Simulation summary

Li substituting for Au (site 1 of 3) in Sr2MgAu4In3 [C222] (1 in 12) was studied in mBEEF, where its density of states within about 0.4 eV of the Fermi energy equals 0.481 states/eV per atom.

TaRuRhGa [I-4m2] was studied in BEEF-vdW, where its density of states within about 0.4 eV of the Fermi energy equals 0.344 states/eV per atom.

Neutral antisite strontium on the lead sublattice in SrYPb₆ [Fm3̄m, No. 225] (supercell of 32 atoms) was studied in LAK, where its density of states within about 0.4 eV of the Fermi energy equals 0.423 states/eV per atom.

Within DFT-HSE06, a germanium-for-carbon substitution (site 3 of 5) in Nb₂Si₃C₅ [P3m1, No. 156] (1 out of 20) is found to have a density of states within about 0.4 eV of the Fermi energy of 0.262 states/eV per atom.

Within DFT-PBEsol, neutral interstitial hydrogen in Ba₇BiSb₂O₂ [I4/mmm, No. 139] (supercell of 24 atoms) is found to have a density of states within about 0.4 eV of the Fermi energy of 0.301 states/eV per atom.

Within r2SCAN+SOC, a neutral missing barium atom in Ba₂ZnGa₄Ge₃ [P4̄m2, No. 115] (supercell of 30 atoms) is found to have a density of states within about 0.4 eV of the Fermi energy of 0.299 states/eV per atom.

A bismuth-for-zirconium substitution (site 2 of 2) in Zr₄GaN₂S [P6̄m2, No. 187] (1 out of 16) was studied in optB88-vdW, where its density of states within about 0.4 eV of the Fermi energy equals 0.393 states/eV per atom.

TiCoSn [Pnma, No. 62] was studied in DFT (LDA), where its density of states within about 0.4 eV of the Fermi energy equals 0.598 states/eV per atom.

Within HSEsol, Zr₂Mo₆S₁₅Cl [P1, No. 1] is found to have a density of states within about 0.4 eV of the Fermi energy of 0.149 states/eV per atom.

Within DFT-r2SCAN, Sc₂Si₃ [Fdd2, No. 43] is found to have a density of states within about 0.4 eV of the Fermi energy of 0.357 states/eV per atom.

V₉Se₈ [P1, No. 1] was studied in DFT-HSE06, where its density of states within about 0.4 eV of the Fermi energy equals 0.412 states/eV per atom.

URh₂Si₂ [Fmmm, No. 69] was studied in SOGGA, where its density of states within about 0.4 eV of the Fermi energy equals 1.493 states/eV per atom and its maximum site-projected spin moment equals 1.676 Bohr magnetons. In the lab, URh2Si2 (ThCr2Si2 type, I4/mmm) shows an ordered moment of 1.95 μB (for U).

Within HSEsol, face-centered cubic iridium is found to have a density of states within about 0.4 eV of the Fermi energy of 0.663 states/eV per atom.

A neutral V vacancy (site 1 of 7) in V15W [Cmmm] (32-atom cell) was studied in DFT-HSE06, where its density of states within about 0.4 eV of the Fermi energy equals 1.164 states/eV per atom.

Within DFT-HSE06, MnVSn₂Se₈ [P1̄, No. 2] (remark: not the ground state) is found to have a density of states within about 0.4 eV of the Fermi energy of 0.350 states/eV per atom, an electron spin polarization in an energy window around EF of 45.20 % and a maximum site-projected spin moment of 3.833 Bohr magnetons.

Hf substituting for Ti in TiW7 [P4/mmm] (1 in 4) was studied in r2SCAN+SOC, where its density of states within about 0.4 eV of the Fermi energy equals 0.401 states/eV per atom.

CaPt2GaSi [Cmme] was studied in r2SCAN+rVV10, where its density of states within about 0.4 eV of the Fermi energy equals 0.501 states/eV per atom.

Within r2SCAN+D3(BJ), neutral antisite gallium on the yttrium sublattice (6-fold site) in Y₄GaN₃ [P6₃/mmc, No. 194] (supercell of 48 atoms) is found to have a density of states within about 0.4 eV of the Fermi energy of 0.246 states/eV per atom.

Within DFT-r2SCAN, ScNi₆P₄ [P6̄m2, No. 187] is found to have a density of states within about 0.4 eV of the Fermi energy of 0.480 states/eV per atom.

Within DFT-PBEsol, a neutral missing indium atom (9-fold site) in In₅Ga₂Sn₄ [C2/m, No. 12] (supercell of 33 atoms) is found to have a density of states within about 0.4 eV of the Fermi energy of 0.464 states/eV per atom.

V5Rh4Pd [P4/mmm] was studied in DFT-PBEsol, where its density of states within about 0.4 eV of the Fermi energy equals 1.052 states/eV per atom, its polycrystalline shear modulus in the Voigt-Reuss-Hill approximation equals 111.9 GPa, its Young's modulus (Voigt–Reuss–Hill average) equals 292.0 GPa, its elastic modulus C11 equals 462.7 GPa, its elastic modulus C12 equals 114.4 GPa and its elastic modulus C13 equals 171.3 GPa.

Within rev-vdW-DF2, an aluminum-for-silicon substitution (5-fold site) in Ca₂Pt₄GaSi₃ [C222, No. 21] (1 out of 9) is found to have a density of states within about 0.4 eV of the Fermi energy of 0.470 states/eV per atom.

Within DFT-PBEsol, neutral antisite germanium on the gallium sublattice (site 1 of 3) in Sr₂ZnGa₄Ge₃ [P4̄m2, No. 115] (supercell of 40 atoms) is found to have a density of states within about 0.4 eV of the Fermi energy of 0.295 states/eV per atom.

Within DFT-r2SCAN, Mo₃Ga₄ [Immm, No. 71] is found to have a density of states within about 0.4 eV of the Fermi energy of 0.531 states/eV per atom.

A silicon-for-gallium substitution in Sc₃Rh₄Ga [R3̄m, No. 166] (1 out of 4) was studied in r2SCAN+rVV10, where its density of states within about 0.4 eV of the Fermi energy equals 0.377 states/eV per atom.

Within v2-sregTM, a neutral missing lanthanum atom (next to 8 Cu and 4 Ge) in La₂Cu₃Ge [Fmmm, No. 69] (supercell of 36 atoms) is found to have a density of states within about 0.4 eV of the Fermi energy of 0.664 states/eV per atom.

Within DFT-PBEsol, a neutral Sn vacancy (site 1 of 2) in Sn4BiTe5 [R-3m] (30-atom cell) (remark: doubtful: it relaxed to a cell whose proportions differ from the given one's by over 8%) is found to have a density of states within about 0.4 eV of the Fermi energy of 0.288 states/eV per atom.

Within DFT-PBEsol, a germanium-for-gallium substitution in Sr₂GaAl₇ [P4̄m2, No. 115] (1 out of 4) is found to have a density of states within about 0.4 eV of the Fermi energy of 0.282 states/eV per atom.

Within HSEsol, a neutral missing gold atom in TiAu₄Zn₃ [P4/mmm, No. 123] (supercell of 32 atoms) is found to have a density of states within about 0.4 eV of the Fermi energy of 0.389 states/eV per atom.

Within BEEF-vdW, V₈Mo₃WNi₄ [I4/mmm, No. 139] is found to have a density of states within about 0.4 eV of the Fermi energy of 1.235 states/eV per atom.

Within DFT-HSE06, a neutral In-on-Ti antisite in TiPdIn [P63/mmc] (36-atom cell) is found to have a density of states within about 0.4 eV of the Fermi energy of 0.496 states/eV per atom.

A neutral Ru vacancy (site 1 of 3) in Ru5AuGa6 [Immm] (24-atom cell) was studied in DFT-r2SCAN, where its density of states within about 0.4 eV of the Fermi energy equals 0.412 states/eV per atom.